First-principles data

Crystal  Space group  Method  Transverse sound velocity vt of the polycrystalline aggregate [km/s]  Elastic Debye temperature θD [K]
Rb2Na4Ag2SO3  Pm  HSE06 hybrid DFT  1.951  232.3
TiMo2CN2  No. 156  DFT (PBEsol)  5.165  794.4